Simulation summary

* Si0.5Ge0.5(100)-(2×1):H with one H per dimer atom, N atom (bonded to 3 C; one of 2 alike) of intact adsorbed 1,3-dimethylimidazol-2-ylidene, coverage 0.82 per nm²: r²SCAN ΔSCF on r²SCAN+rVV10 geometries (remark: not checked against measurements; one random arrangement of the alloy; at best metastable, as a reacted form is lower; a bond of the surface opens) initial-state part of the N 1s shift (relative to N bonded to 3 C in gaseous IMe) 2.75 eV
* (111) surface of TiN with a full oxygen overlayer where the next nitrogen layer would lie and hydrogen on every third oxygen atom, N atom (in C8H27MoN4; bonded to 2 C and Mo) of reacted Mo(NMe2)4 (turned into C8H27MoN4 (with H3 from the slab, on O)), coverage 1.08 per nm²: r²SCAN ΔSCF on r²SCAN+rVV10 geometries (remark: not checked against measurements; an idealized termination; other products may be lower) initial-state part of the N 1s shift (relative to N bonded to 2 C and Mo in gaseous Mo(NMe2)4, after adding the adsorbate-free surface's work function) 1.13 eV
* bare (111)-oriented iridium surface, N atom (in C6H18N3Si; bonded to 2 C and Si) of reacted SiH(NMe2)3 (split into C6H18N3Si (on Ir) and H (on Ir)), coverage 0.98 per nm²: r²SCAN ΔSCF on r²SCAN+rVV10 geometries (remark: not checked against measurements; other products may be lower) initial-state part of the N 1s shift (relative to N bonded to 2 C and Si in gaseous SiH(NMe2)3, after adding the adsorbate-free surface's work function) 2.06 eV
* amorphous HfO2 surface with OH at an areal density of 6.7 nm⁻², N atom (bonded to N, and to Hf of the surface) of intact adsorbed N2O, coverage 0.84 per nm²: r²SCAN ΔSCF on r²SCAN+rVV10 geometries (remark: not checked against measurements; one small patch, and a learned potential made the glass) initial-state part of the N 1s shift (relative to N bonded to N in gaseous N2O) 0.29 eV
* CoSi2(111) (bare, Si-Co-Si termination), N atom (in C6H18N3Si; bonded to 2 C and Si) of reacted SiH(NMe2)3 (split into C6H18N3Si (on Co and Si) and H (on Co)), coverage 0.91 per nm²: r²SCAN ΔSCF on r²SCAN+rVV10 geometries (remark: not checked against measurements; other products may be lower) initial-state part of the N 1s shift (relative to N bonded to 2 C and Si in gaseous SiH(NMe2)3, after adding the adsorbate-free surface's work function) 2.29 eV
* bare (0001)-oriented ruthenium surface, N atom (in C4H12N2Ti; bonded to 2 C and Ti) of the adsorbed product of the step Ti(NMe2)3* → Ti(NMe2)2* + NMe2* (earlier: Ti(NMe2)4 dissociates at its bond to NMe2), coverage 0.99 per nm²: r²SCAN ΔSCF on r²SCAN+rVV10 geometries (remark: not checked against measurements; the product may have lower forms) initial-state part of the N 1s shift (relative to N bonded to 2 C and Ti in gaseous Ti(NMe2)4, after adding the adsorbate-free surface's work function) 1.70 eV
* dried amorphous SiO2 surface with strained, exposed Si and a free OH density of 1.4 nm⁻², N atom (bonded to 2 N) of intact adsorbed benzotriazole, coverage 0.69 per nm²: r²SCAN ΔSCF on r²SCAN+rVV10 geometries (remark: not checked against measurements; one small patch, and a learned potential made the glass; the surface is metastable, as it has a lower form) initial-state part of the N 1s shift (relative to N bonded to 2 N in gaseous benzotriazole) 2.60 eV